DFT results

Al₇Rh₂Ru₅ in #10, Co-on-Rh substitution, 1 in every 4 substituted / HSE (remark: doubtful: it includes the strain energy of another functional's geometry) / substitution energy 2.01 eV
iron in #191 / r²SCAN (remark: doubtful: it relaxed to a cell whose proportions differ from the given one's by over 8%) / density of states within about 0.2 eV of the Fermi level 0.655 states/eV per atom / mean Fermi velocity 4.585 10⁵ m/s / spin polarisation near the Fermi level -59.56 % / largest spin moment on one atom 2.974 μB; vs expt.: Fe (γ (fcc)): ordered moment 0.7 μB (for Fe, precipitates in fcc copper, 1.5-4.6 K, neutron diffraction)
Cr₂ScTe₄ in #12, (001) surface, 12.2 Å thick layer / GGA-PBEsol / net moment 0.97 μB/atom
ordered Zr₂.₅Ti₀.₅Zn₂ in #123, neutral Zn vacancy (site 1 of 2), 40-atom host supercell / r²SCAN / density of states within about 0.4 eV of the Fermi level 0.846 states/eV per atom
BiRh₃Mg₃ in #166, neutral Bi vacancy, 28-atom host supercell / GGA-PBEsol / density of states within about 0.4 eV of the Fermi level 0.317 states/eV per atom
HfZr2NbN4 in P4/mmm / r2SCAN+D3(BJ)-ATM / density of states within about 0.2 eV of the Fermi level 0.312 states/eV per atom
ordered Sn₀.₂₅Ge₀.₇₅O in #1 / SevenNet-0 (machine-learned potential) (remark: doubtful: it includes the strain energy of another functional's geometry) / energy of formation -1.28 eV/atom
Ge₃As₂P in #12, neutral Ge vacancy (next to 3 As and 1 Ge), relative to the pure elements, supercell of 36 atoms / MACE-MPA-0 (machine-learned potential) (remark: doubtful: it includes the strain energy of another functional's geometry) / defect formation energy 1.72 eV